Simulation summary

Compound	Symmetry	Case	Theory	Work function φ [eV]	expt.
CsInBiSb$_{3}$(013) surface	Pnma, #62	-	r2SCAN+rVV10	3.64	-
ZnAl$_{6}$Si$_{2}$(11$\bar{3}$) surface	C2/m, #12	-	r2SCAN+rVV10	4.21	-
beta-Sn	I41/amd	(101) surface	r2SCAN	4.20	Sn (β, I41/amd): work function = 4.5 eV (outgassed surface, photoelectric threshold)
CoGaAl(212) surface	Pnma, #62	no spin	r2SCAN	4.66	-
HfTaP$_{2}$(10$\bar{1}$3) surface	P6$_{3}$/mmc, #194	-	r2SCAN	3.81	-
Ta$_{3}$Ru(101) surface	P4/mmm, #123	-	r2SCAN	3.86	-
YTh$_{4}$N$_{5}$(10$\bar{1}$4) surface	R$\bar{3}$m, #166	-	r2SCAN	2.24	-
NaAu$_{2}$Tl(10$\bar{1}$1) surface	P6$_{3}$/mmc, #194	-	r2SCAN	3.21	-
Ni$_{3}$ZnAlGe$_{5}$(112) surface	Immm, #71	no spin	r2SCAN	4.42	-
Re$_{2}$C(10$\bar{1}$1) surface	P6$_{3}$/mmc, #194	-	r2SCAN+rVV10	4.87	-
ZrTe$_{2}$S(201) surface	P2$_{1}$/m, #11	-	r2SCAN+D4	4.28	-
AlGe$_{3}$O$_{8}$(010) surface	Cmmm, #65	-	r2SCAN+rVV10	8.46	-
LaMnB4	Cmmm	(201) surface	r2SCAN	3.04	-
Sc$_{4}$SbSeI$_{4}$(001) surface	P2/m, #10	-	r2SCAN	3.81	-
BaAu$_{2}$Ga$_{2}$(116) surface	I4/mmm, #139	-	r2SCAN+rVV10	3.29	-
Os4GaSi3	P4/mmm	(110) surface	PBEsol	5.09	-